Calculated properties

rutile cell of 16 TiO2 formula units in which 1 Dy and 1 Ta occupy Ti sites, energetically preferred among the configurations studied, no residual stress, space group No. 8 (Cm), a ≤ b (ideal rutile host axes), monodomain at 0 K with strain held fixed
functional: r2SCAN+rVV10 with PBEsol's Born charges and ε∞
remark: this method missed its lab check; the rutile cell can't hold a distortion that may lower it; a very soft mode makes the permittivity uncertain along one axis; functionals disagree on how polar it is; the cell is polar, so this may be a frozen ferroelectric's response; undoped rutile TiO2 comes out much too soft
mean static permittivity: 375
static permittivity along a: 402
static permittivity along b: 402
static permittivity along c: 322

polar o-phase HfO2 (Pca21, No. 29) with anion-site fractions of 1.56% N and 1.56% H, variable-cell relaxation to zero stress, Hf32O62NH supercell
functional: PBEsol
mean static permittivity (at fixed strain): 22.2
static permittivity along the long axis a (at fixed strain): 20.1
static permittivity along b (at fixed strain): 24.0
static permittivity along the polar axis c (at fixed strain): 22.6